[scalar-relativistic r2SCAN] tin–lutetium neutral-atom pair in isolation, lowest-energy electronic state found: energy of the next electron configuration found above the lowest at 0.4 Å separation = 0.06 eV, energy of the next electron configuration found above the lowest at 0.45 Å separation = 0.38 eV, energy of the next electron configuration found above the lowest at 0.5 Å separation = 0.25 eV, energy of the next electron configuration found above the lowest at 0.6 Å separation = 0.02 eV, energy of the next electron configuration found above the lowest at 0.7 Å separation = 0.26 eV, energy of the next electron configuration found above the lowest at 0.8 Å separation = 0.28 eV
[scalar-relativistic r2SCAN] helium–molybdenum neutral-atom pair in isolation, lowest-energy electronic state found: energy of the next electron configuration found above the lowest at 1.3 Å separation = 0.02 eV, energy of the next electron configuration found above the lowest at 1.4 Å separation = 0.11 eV, energy of the next electron configuration found above the lowest at 1.5 Å separation = 0.42 eV, energy of the next electron configuration found above the lowest at 1.6 Å separation = 0.68 eV